DFT results

DFT-r2SCAN run on Cs2HfCl5I (I4mm) finished: compression modulus = 11 GPa
EAM (force field) run on NiCu4Al2 (R3m) finished: compression modulus = 79 GPa
DFT-PBEsol run on Au4K3Cs (Im-3m) finished: compression modulus = 17 GPa
DFT-HSE06 run on Ga4MoVZr (I-4m2) finished: compression modulus = 157 GPa